LDA gives MnPdLaGe₂ in I4̄m2, tetragonal (at 5 GPa) a net magnetic moment μ of 0.58 μ_B/atom.